Computed values

Pt7Ag5B2 [P31m] by r2SCAN => magnetic moment per atom 0.00 μB/atom
SrLaFeMoO6 [P21/c] by r2SCAN => magnetic moment per atom 0.30 μB/atom
Ba4Fe3V(SO4)8 [P-1] by r²SCAN+U (remark: the magnetic order is undecided) => magnetic moment per atom 0.19 μB/atom
Rb2SrHfO4 [P2/c] by r²SCAN+rVV10 => magnetic moment per atom 0.00 μB/atom
LiYZr15O30 [P1] by r2SCAN => magnetic moment per atom 0.00 μB/atom
Mg3Co2O6 [C2/m] by r²SCAN+U => magnetic moment per atom 0.00 μB/atom
Pt2Zn5Al [P4/mmm] by r2SCAN => magnetic moment per atom 0.00 μB/atom
Li3Tc2O8F [Pnma] by r²SCAN+rVV10 => magnetic moment per atom 0.00 μB/atom